[hybrid DFT (HSE06)] In2GaAlP2As2 (C2, No. 5): transverse speed of sound in a polycrystal = 2.955 km/s, elastic Debye temperature = 338.8 K